Calculations on monoclinic HfSnI8 (space group #3) with LDA (remark: doubtful) yield a conduction-band effective mass of 0.99 m_0.

Calculations on zinc-blende GaN (space group #216) with r2SCAN+D4 yield a conduction-band effective mass of 0.18 m_0. In experiments on it, the electron mass is 0.15 m_e (zincblende, band edge).

With LDA, we obtain for PtPdSe2S2 (space group P21/c) (+1.6% biaxial strain in the (001) plane) (remark: doubtful: the k-points may have missed a band edge, or a crossing of bands) a conduction-band effective mass of 0.76 m_0.

Calculations on monoclinic In2GaAlO6 (space group #8) with PBE yield a conduction-band effective mass of 0.21 m_0.

Calculations on monoclinic Sn3GeO4 (space group #8) (8 GPa) with LDA yield a conduction-band effective mass of 0.25 m_0.

Calculations on tetragonal LaScNb2O8 (space group #82) with PBE (remark: doubtful) yield a conduction-band effective mass of 2.15 m_0.

With BLYP, we obtain for K2Te3 (space group Pnma) (+1.2% shear strain between [010] and [001]) a conduction-band effective mass of 0.24 m_0.

With r2SCAN+rVV10, we obtain for Pt2S3Se (space group P3m1) a conduction-band effective mass of 0.28 m_0.

Calculations on rhombohedral Pb8S6SeTe (space group #166) (uniaxial strain ∥ [0001]: -1.5%, transverse dimensions constant) with SCAN yield a conduction-band effective mass of 0.15 m_0.

Calculations on orthorhombic WMoS4 (space group #51) (1 GPa) with optB88-vdW yield a conduction-band effective mass of 0.59 m_0.

Calculations on α-SnSe (space group Pnma) with rev-vdW-DF2 yield a conduction-band effective mass of 0.15 m_0.

Calculations on monoclinic TaPV2O10 (space group #6) with PBE (remark: doubtful) yield a conduction-band effective mass of 4.56 m_0.

Calculations on orthorhombic Cs2Pb2Br3I3 (space group #47) (1 GPa) with PBEsol yield a conduction-band effective mass of 0.14 m_0.

With PBE, we obtain for rhombohedral SrMgOS (space group #160) (8 GPa) a conduction-band effective mass of 0.34 m_0.

With PBEsol, we obtain for a freestanding sheet of In6Se5S a conduction-band effective mass of 0.19 m_0.

Calculations on monoclinic YLaAl2O6 (space group #14) with LAK yield a conduction-band effective mass of 0.53 m_0.

With PBEsol, we obtain for monoclinic GaAlO3 (space group C2/m) (-1% biaxial strain in the (001) plane) a conduction-band effective mass of 0.31 m_0.

Calculations on rhombohedral InScGaAlO6 (space group #146) with AM05 yield a conduction-band effective mass of 0.34 m_0.

With mBJ, we obtain for MgSnN2 (space group P3m1) a conduction-band effective mass of 0.17 m_0.

Calculations on rhombohedral Sb2CoFeO6 (space group #146) with PBEsol (remark: doubtful: the gap is so narrow that the bands may be inverted) yield a conduction-band effective mass of 3.49 m_0.

Calculations on orthorhombic Zn3STe2 (space group #21) (under biaxial strain of -2.4% in the (001) plane) with PBE yield a conduction-band effective mass of 0.10 m_0.

Calculations on SnSi3C4 (space group P-43m) (-1% biaxial strain in the (111) plane) with mBJ+SOC yield a conduction-band effective mass of 0.47 m_0.

With PBE, we obtain for Ge5Si9 (space group C2) (-0.8% biaxial strain in the (001) plane) a conduction-band effective mass of 0.28 m_0.

Calculations on CsRbPb2Br6 (space group P4/mmm) with PBE+D3(BJ) yield a conduction-band effective mass of 0.19 m_0.

Calculations on monoclinic Li6BiSbO8 (space group #3) with PBEsol yield a conduction-band effective mass of 0.64 m_0.

Calculations on rhombohedral ScAlN2 (space group #160) (under biaxial strain of +1.5% in the (10-10) plane) with mBJ (remark: doubtful: the k-points may have missed a band edge, or a crossing of bands) yield a conduction-band effective mass of 1.71 m_0.

With LDA, we obtain for NaTaSO2 (space group P4/mmm) (+1% biaxial strain in the (110) plane) a conduction-band effective mass of 0.27 m_0.

Calculations on orthorhombic Pb2BiNbO6 (space group #38) with r2SCAN yield a conduction-band effective mass of 0.59 m_0.

With WC, we obtain for hexagonal ZnSe (under biaxial strain of -3% in the (0001) plane) a conduction-band effective mass of 0.09 m_0. As measured, unstrained ZnSe (F-43m) has an electron mass of 0.16 m_e (zone-centre band edge, estimated for 0 K).

With PBE+D3(BJ), we obtain for monoclinic InP3O9 (space group #9) a conduction-band effective mass of 0.64 m_0.

With LDA, we obtain for reidite (ZrSiO4) (space group #88) a conduction-band effective mass of 3.25 m_0.

With PBE, we obtain for orthorhombic InBAsP (space group #31) (remark: doubtful: the gap is so narrow that the bands may be inverted) a conduction-band effective mass of 0.35 m_0.